Calculated properties

According to PBEsol, the band of the O-H stretch of weakly hydrogen-bonded OH bonded to Si and Zn (one mode per cell) at the reacting site after the step Zn-O-H* + Hf(NMe2)4 → Zn-O-Hf(NMe2)3* + HNMe2 (earlier: ZnMe2 binds at O-H and loses Me as CH4, then H2O replaces the grafted group's Me with OH, releasing CH4) on α-cristobalite SiO2(101) with 4.9 single silanols per nm² (1.6 nm² cell) (remark: such values missed their lab check in r2SCAN+rVV10; the product may have lower forms) has an ω_harm of 3449 cm^-1.